Simulation summary

Q: What does r²SCAN give for InAu3Pd4 (I4/mmm)?
A: The avg. Bader vol. (Pd) is 15.8 Å³, the avg. Bader vol. (Au) is 17.9 Å³ and the avg. Bader vol. (In) is 14.5 Å³.

Q: What does HSE give for Sr3CaNp2N6 (C2/m)?
A: The calculated minimum direct band gap is 1.93 eV.

Task: estimate the r²SCAN result for CaCuO2 (C2/m).
Answer: shortest Cu–O bond length 1.99 Å and shortest Ca–O bond length 2.32 Å

Q: What does r²SCAN give for WPd6Cu (P4/mmm)?
A: The elastic constant C11 is 278 GPa, the elastic constant C12 is 170 GPa, the elastic constant C13 is 165 GPa, the elastic constant C33 is 259 GPa, the elastic constant C44 is 109 GPa and the elastic constant C66 is 105 GPa.

Task: estimate the r²SCAN result for Ca3PbH2 (Cmcm).
Answer: electron band mass 0.31 m_0

Q: What does r²SCAN give for SnY6Ge2S3 (C2/m)?
A: The elastic constant C44 is 61.2 GPa, the elastic constant C55 is 35.9 GPa, the elastic constant C66 is 36.1 GPa, the elastic constant C15 is 7.9 GPa, the elastic constant C25 is -4.0 GPa and the elastic constant C35 is -11.0 GPa.

Q: What does r2SCAN+rVV10 give for Mg3(PO4)2·22H2O (P-1)?
A: The E_hull is 2 meV per atom, the cohesive energy is 3.92 eV/atom and the crystal density is 1.72 g/cm^3.
In experiments on it, the density is 1640 kg/m³, or 1.64 g/cm³ (288 K).

Q: What does r2SCAN shifted to the HSE06 gap give for orthorhombic MgSiN2 (Pna21)?
A: The absorption threshold for vertical transitions at α = 1 μm⁻¹ is 6.14 eV, the calculated onset–gap separation (E_onset − E_gap) is 0.61 eV, the absorption threshold for vertical transitions at α = 10 μm⁻¹ is 6.71 eV, the direct-transition absorption coefficient α(589 nm) is 0.00 per μm and the ideal PCE at 0.5 μm absorber thickness (direct transitions only) is 0.0 %.

Q: What does r2SCAN+rVV10 give for U2AgRb2S6 (C2/m)?
A: The magnetization is 0.11 T.

Q: What does r²SCAN give for FeTi2B2 (P4/mbm)?
A: The total magnetic moment per atom is 0.0 μ_B/atom.

Q: What does r²SCAN give for CuGa3 (P4/mmm)?
A: The Re εr at 633 nm wavelength is -47 and the imaginary relative permittivity (2nk) at 633 nm is 28.

Q: What does r²SCAN give for Rb3Eu(PO4)2 (P-3m1)?
A: The average volume per atom is 17 A^3/atom.

Q: What does r²SCAN give for Ca2Pd9As3 (C2/c)?
A: The Fermi-level density of states is 0.49 per eV per atom.

Q: What does r²SCAN give for BiBaO3 (C2/m)?
A: The shortest Bi–O bond length is 2.06 Å and the shortest Ba–O bond length is 2.60 Å.

Q: What does r²SCAN give for Rh2NiCr (Pmmm)?
A: The zz component of the Cr electric-field-gradient tensor in its principal axis system is 2.16 ×10²¹ V/m², the asymmetry parameter of the electric field gradient at Cr is 0.87, the absolute value of eQV_zz/h at the chromium nucleus is 7.84 MHz, the highest Cr NQR frequency is 4.39 MHz, the zz component of the Ni electric-field-gradient tensor in its principal axis system is 2.96 ×10²¹ V/m² and the asymmetry parameter of the electric field gradient at Ni is 0.30.

Q: What does r²SCAN give for Mg2Pd4Ga3 (C2/m)?
A: The L* is 82, the a* coordinate in CIELAB color space is 3, the b* coordinate in CIELAB colour space is 14 and the C*ab is 14.